{"formula": "tetragonal barium selenate", "sg": "I4₁/a, #88", "case": "at 300 K", "xc": "DFT (r2SCAN)", "median free path of the heat carriers [nm]": 6.4, "median group velocity v_g of the heat carriers [km s⁻¹]": 2.1, "median lifetime of heat-carrying phonons [ps]": 2.9}
{"formula": "monoclinic La₂ZnMnO₆", "case": "at 300 K", "xc": "r2SCAN+U", "median free path of the heat carriers [nm]": 29, "median group velocity v_g of the heat carriers [km s⁻¹]": 2.9, "median lifetime of heat-carrying phonons [ps]": 8.7}
{"formula": "2H-MoSe2", "sg": "P63/mmc", "case": "at 600 K", "xc": "r2SCAN+rVV10", "median free path of the heat carriers [nm]": 57, "median group velocity v_g of the heat carriers [km s⁻¹]": 2.9, "median lifetime of heat-carrying phonons [ps]": 14}
{"formula": "cubic perovskite RbMgF3", "sg": "Pm-3m", "case": "at 600 K", "xc": "DFT (r2SCAN)", "median free path of the heat carriers [nm]": 3.2, "median group velocity v_g of the heat carriers [km s⁻¹]": 2.8, "median lifetime of heat-carrying phonons [ps]": 1.5}
{"formula": "Bi2Se2S", "sg": "R-3m", "case": "at 300 K", "xc": "r2SCAN+rVV10", "median free path of the heat carriers [nm]": 35, "median group velocity v_g of the heat carriers [km s⁻¹]": 1.6, "median lifetime of heat-carrying phonons [ps]": 20}
{"formula": "monoclinic CoMn₂Ti₂S₈", "sg": "C2/m, #12", "case": "at 600 K", "xc": "DFT (r2SCAN)", "median free path of the heat carriers [nm]": 7.9, "median group velocity v_g of the heat carriers [km s⁻¹]": 2.9, "median lifetime of heat-carrying phonons [ps]": 2.5}
{"formula": "rhombohedral Sr₃ZnPtO₆", "sg": "R3̄c, #167", "case": "at 300 K", "xc": "DFT (r2SCAN)", "median free path of the heat carriers [nm]": 10, "median group velocity v_g of the heat carriers [km s⁻¹]": 2.8, "median lifetime of heat-carrying phonons [ps]": 3.4}
{"formula": "tetragonal MoNi₄", "sg": "I4/m, #87", "case": "at 300 K", "xc": "DFT (r2SCAN)", "median free path of the heat carriers [nm]": 15, "median group velocity v_g of the heat carriers [km s⁻¹]": 2.6, "median lifetime of heat-carrying phonons [ps]": 6.8}
{"formula": "rhombohedral CoGe(BO₃)₂", "sg": "R3̄, #148", "case": "at 600 K", "xc": "r2SCAN+U", "median free path of the heat carriers [nm]": 21, "median group velocity v_g of the heat carriers [km s⁻¹]": 4.4, "median lifetime of heat-carrying phonons [ps]": 4.4}
{"formula": "rhombohedral K₂Zr(BO₃)₂", "sg": "R3̄m, #166", "case": "at 600 K", "xc": "DFT (r2SCAN)", "median free path of the heat carriers [nm]": 3.9, "median group velocity v_g of the heat carriers [km s⁻¹]": 3.1, "median lifetime of heat-carrying phonons [ps]": 1.3}
{"formula": "Ba2Pt3O8", "sg": "R-3m", "case": "at 300 K", "xc": "DFT (r2SCAN)", "median free path of the heat carriers [nm]": 59, "median group velocity v_g of the heat carriers [km s⁻¹]": 2.3, "median lifetime of heat-carrying phonons [ps]": 23}
{"formula": "rock-salt terbium nitride", "case": "at 300 K", "xc": "DFT (r2SCAN)", "median free path of the heat carriers [nm]": 21, "median group velocity v_g of the heat carriers [km s⁻¹]": 2.8, "median lifetime of heat-carrying phonons [ps]": 8.6}
{"formula": "Ga7AlO12", "sg": "P-1", "case": "at 300 K", "xc": "DFT (r2SCAN)", "median free path of the heat carriers [nm]": 110, "median group velocity v_g of the heat carriers [km s⁻¹]": 3.8, "median lifetime of heat-carrying phonons [ps]": 22}
{"formula": "rhombohedral CaSc₂TiO₆", "sg": "R3, #146", "case": "at 600 K", "xc": "DFT (r2SCAN)", "median free path of the heat carriers [nm]": 23, "median group velocity v_g of the heat carriers [km s⁻¹]": 4.3, "median lifetime of heat-carrying phonons [ps]": 4.1}
{"formula": "monoclinic MnPSe₄", "sg": "C2/m, #12", "case": "at 300 K", "xc": "r2SCAN+rVV10", "median free path of the heat carriers [nm]": 39, "median group velocity v_g of the heat carriers [km s⁻¹]": 2.5, "median lifetime of heat-carrying phonons [ps]": 14}
{"formula": "orthorhombic lutetium chromite", "case": "at 300 K", "xc": "r2SCAN+U", "median free path of the heat carriers [nm]": 81, "median group velocity v_g of the heat carriers [km s⁻¹]": 3.0, "median lifetime of heat-carrying phonons [ps]": 24}
{"formula": "rhombohedral La₃YS₆", "sg": "R3̄, #148", "case": "at 300 K", "xc": "r2SCAN+rVV10", "median free path of the heat carriers [nm]": 74, "median group velocity v_g of the heat carriers [km s⁻¹]": 2.1, "median lifetime of heat-carrying phonons [ps]": 34}
{"formula": "cubic AgSc₅Se₈", "sg": "F4̄3m, #216", "case": "at 600 K", "xc": "r2SCAN+rVV10", "median free path of the heat carriers [nm]": 23, "median group velocity v_g of the heat carriers [km s⁻¹]": 1.9, "median lifetime of heat-carrying phonons [ps]": 9.5}
{"formula": "KCrV2O7", "sg": "P2/c", "case": "at 600 K", "xc": "r2SCAN+U", "median free path of the heat carriers [nm]": 7.4, "median group velocity v_g of the heat carriers [km s⁻¹]": 3.0, "median lifetime of heat-carrying phonons [ps]": 2.2}
{"formula": "2-MnP4", "sg": "P-1", "case": "at 300 K", "xc": "DFT (r2SCAN)", "median free path of the heat carriers [nm]": 89, "median group velocity v_g of the heat carriers [km s⁻¹]": 4.4, "median lifetime of heat-carrying phonons [ps]": 21}
{"formula": "Pt3Si", "sg": "Pnma", "case": "at 300 K", "xc": "DFT (r2SCAN)", "median free path of the heat carriers [nm]": 3.5, "median group velocity v_g of the heat carriers [km s⁻¹]": 1.3, "median lifetime of heat-carrying phonons [ps]": 2.5}
{"formula": "tetragonal potassium tetrachloroplatinate(II)", "sg": "P4/mmm, #123", "case": "at 300 K", "xc": "r2SCAN+rVV10", "median free path of the heat carriers [nm]": 10, "median group velocity v_g of the heat carriers [km s⁻¹]": 1.6, "median lifetime of heat-carrying phonons [ps]": 6.6}
{"formula": "hexagonal KAgTe", "sg": "P6₃/mmc, #194", "case": "at 300 K", "xc": "r2SCAN+rVV10", "median free path of the heat carriers [nm]": 25, "median group velocity v_g of the heat carriers [km s⁻¹]": 1.8, "median lifetime of heat-carrying phonons [ps]": 12}
{"formula": "monoclinic Pb₂CdO₂Cl₂", "sg": "C2/m, #12", "case": "at 300 K", "xc": "r2SCAN+rVV10", "median free path of the heat carriers [nm]": 20, "median group velocity v_g of the heat carriers [km s⁻¹]": 1.5, "median lifetime of heat-carrying phonons [ps]": 12}
{"formula": "cubic Ti₈CN₇", "sg": "Fm3̄m, #225", "case": "at 300 K", "xc": "DFT (r2SCAN)", "median free path of the heat carriers [nm]": 240, "median group velocity v_g of the heat carriers [km s⁻¹]": 5.7, "median lifetime of heat-carrying phonons [ps]": 30}
{"formula": "cubic Ru₂ZrGe", "sg": "Fm3̄m, #225", "case": "at 300 K", "xc": "DFT (r2SCAN)", "median free path of the heat carriers [nm]": 24, "median group velocity v_g of the heat carriers [km s⁻¹]": 2.8, "median lifetime of heat-carrying phonons [ps]": 9.9}
{"formula": "orthorhombic Ba₃GaS₄Br", "sg": "Pnma, #62", "case": "at 300 K", "xc": "r2SCAN+rVV10", "median free path of the heat carriers [nm]": 17, "median group velocity v_g of the heat carriers [km s⁻¹]": 2.0, "median lifetime of heat-carrying phonons [ps]": 7.1}
{"formula": "hexagonal BaGeTeO₆", "sg": "P6̄c2, #188", "case": "at 600 K", "xc": "DFT (r2SCAN)", "median free path of the heat carriers [nm]": 16, "median group velocity v_g of the heat carriers [km s⁻¹]": 2.7, "median lifetime of heat-carrying phonons [ps]": 7.0}
{"formula": "monoclinic Ba₅CaTe₆", "sg": "C2/m, #12", "case": "at 600 K", "xc": "r2SCAN+rVV10", "median free path of the heat carriers [nm]": 15, "median group velocity v_g of the heat carriers [km s⁻¹]": 1.6, "median lifetime of heat-carrying phonons [ps]": 7.9}
{"formula": "tetragonal ordered AgIn₀.₅Ga₀.₅S₂", "sg": "I4̄, #82", "case": "at 300 K", "xc": "DFT (r2SCAN)", "median free path of the heat carriers [nm]": 15, "median group velocity v_g of the heat carriers [km s⁻¹]": 1.6, "median lifetime of heat-carrying phonons [ps]": 8.6}
{"formula": "tetragonal CuInSiS₄", "sg": "I4̄, #82", "case": "at 600 K", "xc": "DFT (r2SCAN)", "median free path of the heat carriers [nm]": 67, "median group velocity v_g of the heat carriers [km s⁻¹]": 2.5, "median lifetime of heat-carrying phonons [ps]": 23}
{"formula": "triclinic BiMnVO₅", "sg": "P1̄, #2", "case": "at 600 K", "xc": "r2SCAN+U", "median free path of the heat carriers [nm]": 16, "median group velocity v_g of the heat carriers [km s⁻¹]": 2.2, "median lifetime of heat-carrying phonons [ps]": 6.8}